DFT results

## disordered RuO2 layer on Ru(0001), with 3.8 OH per nm² (a model of ruthenium's native oxide), reaction O-H* + MoO2Br2 → O-MoO2Br* + HBr, 1.57 nm² cell, gas at 10 Pa
transition-state theory on r2SCAN+rVV10 results
remark: this method missed its lab check on sticking probabilities; one patch of a glass that a learned potential made; the product isn't quite the equation's
log kb (base 10, backward reaction, s⁻¹) at 250 °C: 12.0

## amorphous MoO3 with 4.1 OH per nm² (a model of molybdenum's native oxide), carrying the product of O-H* + Ru(EtCp)(dmpd) → O-Ru(EtCp)* + Hdmpd, H2 adsorbed, 1.46 nm² of surface per supercell
transition-state theory on optB88-vdW//r2SCAN+rVV10 results
remark: not checked against measurements; one patch of a glass that a learned potential made; the precursor's own reaction is doubtful
Arrhenius activation energy of molecular desorption at 250 °C: 0.05 eV
base-10 logarithm of the rate constant for desorption of the intact molecule in s⁻¹ at 150 °C: 11.9
base-10 logarithm of the rate constant for desorption of the intact molecule in s⁻¹ at 250 °C: 12.0
base-10 logarithm of the rate constant for desorption of the intact molecule in s⁻¹ at 350 °C: 12.1
base-10 logarithm of the rate constant for desorption of the intact molecule in s⁻¹ at 450 °C: 12.1

## amorphous SiO2 with 4.1×10¹⁴ OH/cm², reaction O-H* + Hf(NMe2)4 → O-Hf(NMe2)3* + HNMe2 (Hf(NMe2)4 = tetrakis(dimethylamido)hafnium) at a full inhibitor layer of octylphosphonic acid (bound by OctPO3H2 + OH* → PC8H18O3* + H2O; 4.1 per nm²), less one molecule per cell,, 1.45 nm² slab cell, gas phase at 10 Pa
transition-state theory on r2SCAN+rVV10 results
remark: not checked against measurements; an unconfirmed saddle; one patch of a glass that a learned potential made; the reference layer relaxed to a lower form; the slab has a lower form; with estimated vibrations
log10 of the first-order pre-exponential factor for reaction of the adsorbed species in s⁻¹ at 250 °C: 12.3
log10[k(250 °C)/s⁻¹] for the adsorbed precursor state reacting: 1.5

## bare Ru(0001), reaction C8H20NSi* → CH2* + C7H18NSi* at a full inhibitor layer of (tert-butyl)(dimethylamino)dimethylsilane (bound by SiMe2(tBu)(NMe2) → SiC8H20N* + ½ H2; 1.9 per nm²), 1.57 nm² cell
transition-state theory on r2SCAN+rVV10 results
remark: this method missed its lab check on layers' densities and losses; other bonds change too; the products may lie far above their lowest places; with estimated vibrations
log kb (base 10, backward reaction, s⁻¹) at 250 °C: 10.3

## amorphous Al2O3 with 7.2 OH per nm², Mo(CO)6 adsorbed on a full inhibitor layer of butyltrihydroxysilane (bound by Si(nBu)(OH)3 + OH* → SiC4H11O3* + H2O; 3.6 per nm²), 1.11 nm² cell
ωB97M-V//r2SCAN+rVV10 results
remark: not checked against measurements; one patch of a glass that a learned potential made; the reference layer relaxed to a lower form; the slab has a lower form
adsorption energy of the intact molecule, negative when bound: -0.59 eV

## amorphous WO3 with 4.1 OH/nm² (model of the native oxide on W), reaction O-H* + MoCl5 → O-MoCl4* + HCl at a full inhibitor layer of trimethoxy(propyl)silane (bound by Si(nPr)(OMe)3 + H* → SiC5H13O2* + CH4O; 2.0 per nm²), less one molecule per cell,, 1.46 nm² of surface per supercell
r2SCAN+rVV10 results
remark: not checked against measurements; one patch of a glass that a learned potential made
E(separated products) − E(separated reactants): -0.23 eV

## model of the native oxide film on cobalt, wurtzite CoO(0001) with bridging OH at a surface density of 5.7 nm⁻², tetrakis(dimethylamido)hafnium adsorbed on a full inhibitor layer of 3-hexyne (bound by hexyne + H* → C6H11*; 2.8 per nm²), less one molecule per cell,, 1.40 nm² of surface per supercell
r2SCAN+rVV10 results
remark: it binds more strongly between the inhibitors
interatomic distance of the closest molecule–surface hydrogen–hydrogen pair: 1.86 Å
z(Hf, precursor) − z(top heavy atom, undisturbed layer): 0.9 Å
net Bader charge of the adsorbed molecule: 0.02 e

## W(110), with half a layer of O in threefold hollows (2×1), MoO2Cl2 adsorbed on a full inhibitor layer of aniline (bound by aniline → C6H6N* + ½ H2; 3.5 per nm²), 1.70 nm² cell
r2SCAN+rVV10 results
remark: not checked against measurements
adsorption energy of the intact molecule, negative when bound: -0.42 eV

## hydroxylated monoclinic HfO2(-111), with 2.3 terminal OH and 2.3 bridging OH per nm², RuO4 adsorbed, 1.31 nm² cell
ωB97M-V//r2SCAN+rVV10 results
remark: not checked against measurements
adsorption energy of the intact molecule, negative when bound: -1.13 eV

## clean Ir(111), reaction Hf(NMe2)4 → C8H23HfN4* + H* (by C-H scission; Hf(NMe2)4 = tetrakis(dimethylamido)hafnium), 1.02 nm² slab cell, gas phase at 10 Pa
transition-state theory on rev-vdW-DF2//r2SCAN+rVV10 results
remark: this method missed its lab check on sticking probabilities; assumes that the H is carried off; crowded by its periodic images
log₁₀ of the net reaction rate per surface site (s⁻¹) at 150 °C, side reactions ignored: 3.9
log₁₀ of the net reaction rate per surface site (s⁻¹) at 250 °C, side reactions ignored: 4.1
log₁₀ of the net reaction rate per surface site (s⁻¹) at 350 °C, side reactions ignored: 4.0
log₁₀ of the net reaction rate per surface site (s⁻¹) at 450 °C, side reactions ignored: 4.0

## clean Cu(111), (2,4-dimethylpentadienyl)(ethylcyclopentadienyl)ruthenium adsorbed on a full inhibitor layer of 3-hexyne (bound by hexyne → C6H9* + ½ H2; 2.7 per nm²), less one molecule per cell,, 1.48 nm² of surface per supercell
optB88-vdW//r2SCAN+rVV10 results
remark: not checked against measurements
adsorption energy of the intact molecule, negative when bound: -1.11 eV

## clean Mo(110), reaction Si(OH)(OtBu)3 → Si(OtBu)3* + OH* (Si(OH)(OtBu)3 = tris(tert-butoxy)(hydroxy)silane) at a full inhibitor layer of butanethiol (bound by BuSH → C4H9S* + ½ H2; 5.9 per nm²), less one molecule per cell,, 1.54 nm² slab cell, gas phase at 10 Pa
transition-state theory on r2SCAN+rVV10 results
remark: not checked against measurements; a structure isn't fully relaxed; a surface atom is drawn up, over an unknown barrier; from a constrained structure, not a true saddle; with estimated vibrations
Arrhenius Ea of the reaction from the adsorbed state at 250 °C: 7.52 eV
log10 of the first-order pre-exponential factor for reaction of the adsorbed species in s⁻¹ at 250 °C: 12.2
log10[k(250 °C)/s⁻¹] for the adsorbed precursor state reacting: -60.3
log10 of the reactive uptake coefficient at 250 °C: -73.7

## bare cubic TaN(100), distorted, reaction Ta(NMe2)5 → Ta(NMe2)4* + NMe2* (Ta(NMe2)5 = pentakis(dimethylamido)tantalum) at a full inhibitor layer of acetic acid (bound by AcOH → C2H3O2* + ½ H2; 5.2 per nm²), 1.54 nm² slab cell, gas phase at 10 Pa
transition-state theory on r2SCAN+rVV10 results
remark: not checked against measurements; from a constrained structure, not a true saddle; its electronic state is in doubt; the final products' energy is unknown; the ideal slab's distortion is peculiar to this cell; with estimated vibrations
log₁₀ of the net reaction rate per surface site (s⁻¹) at 150 °C, side reactions ignored: -50.5
log₁₀ of the net reaction rate per surface site (s⁻¹) at 250 °C, side reactions ignored: -41.9
log₁₀ of the net reaction rate per surface site (s⁻¹) at 350 °C, side reactions ignored: -36.1

## bare Ru(0001) versus chlorinated monoclinic HfO2(-111), with 2.3 terminal Cl and 6.9 bridging Cl per nm², initial uptake of tricarbonyl(2,3-dimethylbutadiene)ruthenium with no inhibitor, precursor at 10 Pa
transition-state theory on rev-vdW-DF2//r2SCAN+rVV10 (no better than guessing on published processes) results
remark: this method missed its lab check on sticking probabilities; first steps on ideal surfaces, not a film's selectivity; this approach missed its lab check on selectivity; uptake on Ru(0001) may be too high
log10 uptake-rate selectivity of Ru(0001) over chlorinated HfO2 at 150 °C: 19.1
log10 uptake-rate selectivity of Ru(0001) over chlorinated HfO2 at 250 °C: 16.2
log10 uptake-rate selectivity of Ru(0001) over chlorinated HfO2 at 350 °C: 14.3

## clean TiN(100), tricarbonyl(trimethylenemethane)ruthenium adsorbed on a full inhibitor layer of 1,3-dimethylimidazol-2-ylidene (bound by IMe → C5H7N2* + ½ H2; 3.4 per nm²), 1.78 nm² slab cell, gas phase at 10 Pa
transition-state theory on rev-vdW-DF2//r2SCAN+rVV10 results
remark: not checked against measurements; its electronic state is in doubt; with estimated vibrations
log₁₀ of the equilibrium fractional surface coverage of the undissociated molecule at 250 °C, reactions excluded: -8.8

## Si(100)-(2×1), with one H on each dimer atom, carrying the product of RuO4 → RuO3* + O* (with further changes of bonds, opening one of the surface's Si-Si bonds, with one of its O inserted into a bond of the surface), H2 adsorbed, 1.18 nm² slab cell, gas phase at 10 Pa
transition-state theory on optB88-vdW//r2SCAN+rVV10 results
remark: not checked against measurements; the precursor's own reaction is doubtful; the reference surface relaxed to a lower form
log₁₀ of the equilibrium fractional surface coverage of the undissociated molecule at 250 °C, reactions excluded: -7.3

## clean Co(0001), reaction C5H14NSi* → CH3* + C4H11NSi* at a full inhibitor layer of (dimethylamino)trimethylsilane (bound by SiMe3(NMe2) → SiC5H14N* + ½ H2; 2.0 per nm²), 1.47 nm² of surface per supercell
r2SCAN+rVV10 results
remark: this method missed its lab check on layers' densities and losses; the products may lie far above their lowest places
reaction energy excluding product desorption: 0.10 eV

## amorphous Si3N4 with 4.3 NH2 and 4.3 NH per nm², bis(hexafluoroacetylacetonato)copper adsorbed, 2.33 nm² cell
r2SCAN+rVV10 results
remark: a lower, reacted state exists; one patch of a glass that a learned potential made; the slab has a lower form
adsorption-induced change in cell dipole moment, positive with the positive end outward: -0.52 e Å
ZPE correction to the adsorption energy: 0.03 eV
entropy change on adsorption (harmonic approximation, 250 °C, 1 bar): -213 J/(mol K)

## clean NiAl(110), reaction [C6H6N]* + HfCl4 → Cl* + [C6H6N]HfCl3 at a full inhibitor layer of aniline (bound by aniline → C6H6N* + ½ H2; 4.3 per nm²), less one molecule per cell,, 0.92 nm² slab cell, gas phase at 10 Pa
transition-state theory on optB88-vdW//r2SCAN+rVV10 results
remark: not checked against measurements; from a constrained structure, not a true saddle; with estimated vibrations
log₁₀ of the net reaction rate per surface site (s⁻¹) at 350 °C, side reactions ignored: 1.9

## clean Pt(111), reaction [C6H7N]* + Ru(tmm)(CO)3 → [C6H7N]Ru(tmm)(CO)2* + CO (Ru(tmm)(CO)3 = tricarbonyl(trimethylenemethane)ruthenium) at a full inhibitor layer of aniline (bound by aniline → aniline*; 1.8 per nm²), 1.67 nm² slab cell, gas phase at 10 Pa
transition-state theory on r2SCAN+rVV10 results
remark: not checked against measurements; the separated products may be too high; with estimated vibrations
log10(A_des / s⁻¹) for the gaseous product at 250 °C: 15.3

## clean (010) surface of orthorhombic NiSi (Pnma, b < a and b < c), reaction MoO2Cl2 → MoOCl2* + O*, 1.13 nm² of surface per supercell
RPBE//r2SCAN+rVV10 results
remark: not checked against measurements; other bonds change too; the slab has a lower form
adsorbed-product state energy with respect to the isolated reactants: -0.41 eV

## amorphous Si2N2O (1.7 NH2/nm², 3.4 OH/nm², 3.4 NH/nm²), (1-ethyl-1,4-cyclohexadiene)(ethylbenzene)ruthenium adsorbed, 1.18 nm² slab cell, gas phase at 10 Pa
transition-state theory on r2SCAN+rVV10 results
remark: not checked against measurements; one patch of a glass that a learned potential made; the slab has a lower form
log₁₀ of the equilibrium fractional surface coverage of the undissociated molecule at 250 °C, reactions excluded: -5.8

## bare C54-TiSi2(001), reaction C2H3O2* + H2 → AcOH + H* at a full inhibitor layer of acetic acid (bound by AcOH → C2H3O2* + H*; 3.2 per nm²), 1.57 nm² cell, gas at 10 Pa
transition-state theory on r2SCAN+rVV10 results
remark: this method missed its lab check on layers' densities and losses; other bonds change too; the saddle covers only part of the step; the slab has a lower form
Arrhenius Ea of the reaction from the adsorbed state at 250 °C: 0.94 eV
log10 of the first-order pre-exponential factor for reaction of the adsorbed species in s⁻¹ at 250 °C: 11.5
log10[k(250 °C)/s⁻¹] for the adsorbed precursor state reacting: 2.4
log kb (base 10, backward reaction, s⁻¹) at 250 °C: 10.9
log10 of the reactive uptake coefficient at 250 °C: -12.1

## hydroxylated monoclinic ZrO2(-111), with 4.5 bridging OH per nm², carrying the product of Ru(chd)(CO)3 → Ru(chd)(CO)2* + CO, H2 adsorbed, 1.33 nm² of surface per supercell
transition-state theory on HSE06-D3(BJ)//r2SCAN+rVV10 results
remark: not checked against measurements
Arrhenius activation energy of molecular desorption at 250 °C: 0.05 eV
base-10 logarithm of the rate constant for desorption of the intact molecule in s⁻¹ at 150 °C: 12.5
base-10 logarithm of the rate constant for desorption of the intact molecule in s⁻¹ at 250 °C: 12.7
base-10 logarithm of the rate constant for desorption of the intact molecule in s⁻¹ at 350 °C: 12.7
base-10 logarithm of the rate constant for desorption of the intact molecule in s⁻¹ at 450 °C: 12.8

## amorphous TiO2 with 4.1 OH per nm², carrying the product of O-H* + Ru(chd)(CO)3 → O-Ru(CO)3(chd·H)*, reaction Ru(CO)3(chd·H)* + H2 → RuH(CO)3(chd·H)* + H* (with that H on an atom that held the fragment), 1.46 nm² slab cell, gas phase at 10 Pa
transition-state theory on HSE06-D3(BJ)//r2SCAN+rVV10 results
remark: not checked against measurements; one patch of a glass that a learned potential made; the product can fall back, so it assumes a further step that takes 1 s; the saddle may be that of another motion; with estimated vibrations
log₁₀ of the net reaction rate per surface site (s⁻¹) at 150 °C, side reactions ignored: -12.3
log₁₀ of the net reaction rate per surface site (s⁻¹) at 250 °C, side reactions ignored: -11.4
log₁₀ of the net reaction rate per surface site (s⁻¹) at 350 °C, side reactions ignored: -11.3
log₁₀ of the net reaction rate per surface site (s⁻¹) at 450 °C, side reactions ignored: -11.3

## hydroxylated rutile SnO2(110) (4.7 terminal and 4.7 bridging OH per nm²), reaction O-H* + HfCp(NMe2)3 → O-Hf(NMe2)3* + CpH (with further changes of bonds; HfCp(NMe2)3 = (cyclopentadienyl)tris(dimethylamido)hafnium), 1.29 nm² of surface per supercell
rev-vdW-DF2//r2SCAN+rVV10 results
remark: r2SCAN+rVV10 missed its lab check on barriers; a higher saddle may lie on the way; a lower path may exist; an electron probably moves on adsorption; sensitive to the slab's thickness
activation barrier relative to the adsorbed state: 1.07 eV

## clean TiC(100), MoOCl4 adsorbed, 1.21 nm² of surface per supercell
rev-vdW-DF2//r2SCAN+rVV10 results
remark: not checked against measurements
adsorption energy of the intact molecule, negative when bound: -3.53 eV

## 4H-SiC(0001), with one H on each top Si atom, reaction Si-H* + Ru(tmm)(CO)3 → Si-Ru(CO)3(tmm·H)* (Ru(tmm)(CO)3 = tricarbonyl(trimethylenemethane)ruthenium), 0.98 nm² cell, gas at 10 Pa
transition-state theory on r2SCAN+rVV10 results
remark: this method missed its lab check on sticking probabilities; on the hexagonally stacked one of this polytype's two terraces; with estimated vibrations
log10 of the first-order pre-exponential factor for reaction of the adsorbed species in s⁻¹ at 250 °C: 12.5
log10[k(250 °C)/s⁻¹] for the adsorbed precursor state reacting: -7.7